At the ωB97M-V//ωB97X-D3(BJ) level, gaseous Mo(C6H6)(CO)2 (name: (benzene)dicarbonylmolybdenum) shows a ground-state multiplicity of 1.

At the ωB97M-V/SMD//B3LYP-D4 with no outer waters and a literature proton hydration energy level, the aqueous half-reaction [RuF2(OH)2(H2O)2] + e⁻ ⇌ [RuF2(OH)2(H2O)2]⁻ (remark: this method missed its lab check; the method's mean absolute error on like measurements is 0.49 V) shows an E°_red (vs. SHE) of 0.34 V.